4H-silicon carbide (space group P6<sub>3</sub>mc), nearest-neighbor P<sub>Si</sub>–H<sub>i</sub> pair, on the hexagonal site of Si, net spin 0 μB at charge +2 and 1 μB at charge +1, in a metastable form at charge +2; r2SCAN meta-GGA (remark: one charge is never the lowest (negative U); the pair isn't bound at some charges; one vibration describes it poorly; from an extrapolated curve; such values missed their lab check); Huang–Rhys factor for lattice relaxation after the charge-state change +2 → +1, evaluated in charge state +1 14